DFT results

formula & symmetry & method & mean atomic volume [Å^3/atom] \\
\hline
OsFeO4 & C2/m, #12 & r2SCAN+U & 10.6 \\